CCSD(T)//ωB97X-D3(BJ) predicts that gaseous MoCl3(OMe) (name: trichloro(methoxo)molybdenum) (remark: not checked against measurements) has a VIE of 8.31 eV, an adiabatic ionization energy of 8.02 eV, an electron affinity (vertical) of 1.38 eV, an adiabatic electron affinity (AEA) of 2.40 eV and an anion vertical electron detachment energy (VEDE) of 3.21 eV.